## palladium(001) on a rutile-structured titanium dioxide (100) substrate
r2SCAN+rVV10 results
spacing: 1.78 Å

## iridium(111) on a C49-structured titanium disilicide (111) substrate
r2SCAN+rVV10 results
spacing: 1.72 Å

## iridium(001) on a zirconium silicate (101) substrate
r2SCAN+rVV10 results
spacing: 2.08 Å

## platinum(001) on a La-ended lanthanum oxyorthosilicate (010) substrate
r2SCAN+rVV10 results
spacing: 2.13 Å

## niobium(110) on a MoSi-ended pentamolybdenum trisilicide (110) substrate
r2SCAN+rVV10 results
spacing: 1.98 Å

## lithium(110) on a vanadium carbide (110) substrate
r2SCAN+rVV10 results
spacing: 1.66 Å

## vanadium(110) on a lithium chloride (001) substrate
r2SCAN+rVV10 results
spacing: 2.21 Å

## RuAl(110) on BaF2(111) (fluorite structure)
r2SCAN+rVV10 results
spacing: 1.97 Å

## vanadium(110) on a lead fluoride (111) substrate
r2SCAN+rVV10 results
spacing: 1.29 Å

## titanium(0001) on a dinickel silicide (210) substrate
r2SCAN+rVV10 results
spacing: 1.87 Å

## titanium(0001) on a Ta-ended ditantalum nitride (10−11) substrate
r2SCAN+rVV10 results
spacing: 1.27 Å

## cobalt(0001) on a calcium tungstate (001) substrate
r2SCAN+rVV10 results
spacing: 1.61 Å

## gallium(010) on a SrO-ended strontium titanate (001) substrate
r2SCAN+rVV10 results
spacing: 2.54 Å

## ruthenium(0001) on a calcium fluoride (111) substrate
r2SCAN+rVV10 results
spacing: 2.37 Å

## ruthenium aluminide (110) on a 4H-structured silicon carbide (11−20) substrate
r2SCAN+rVV10 results
spacing: 1.86 Å

## CuPd(110) on PbWO4(101) (scheelite structure)
r2SCAN+rVV10 results
spacing: 2.13 Å

## silver(111) on a calcium oxide (001) substrate
r2SCAN+rVV10 results
spacing: 2.83 Å

## nickel(111) on a rutile-structured titanium dioxide (101) substrate
r2SCAN+rVV10 results
spacing: 1.65 Å

## Pt3Sn(111) on a tantalum hemicarbide (01−11) substrate
r2SCAN+rVV10 results
spacing: 2.12 Å

## palladium(001) on a rutile-structured germanium dioxide (101) substrate
r2SCAN+rVV10 results
spacing: 1.67 Å

## silver(111) on a lithium niobate (11−20) substrate
r2SCAN+rVV10 results
spacing: 2.25 Å

## Al3Sc(111) on Na2O(111) (antifluorite structure)
r2SCAN+rVV10 results
spacing: 2.55 Å

## cobalt aluminide (110) on a tantalum pentoxide (100) substrate
r2SCAN+rVV10 results
spacing: 1.38 Å

## Ti(0001) on Sr-ended SrHfO3(010) (orthorhombic perovskite structure)
r2SCAN+rVV10 results
spacing: 2.48 Å